DFT results

| crystal | space group | functional | remark | result |
|---|---|---|---|---|
| Ti2NbGa | Fm-3m | DFT (r2SCAN) | - | average volume per atom 16.3 Å³ per atom |
| monoclinic TaTiTbN$_4$ | P2$_1$/c | DFT (r2SCAN) | 4f levels left out | computed VBM–CBM gap 0.20 eV |
| hexagonal GaInSe$_3$ | P6$_1$ | r²SCAN+rVV10 | - | average volume per atom 26.5 Å³ per atom |
| monoclinic AuPd$_3$V$_2$ | Cm | DFT (r2SCAN) | - | ρ$_{calc}$ 11.48 g/cm³; energy above the convex hull of competing phases -12 meV/atom; cohesion energy 4.47 eV atom⁻¹; total DOS at the Fermi energy 0.69 per eV per atom |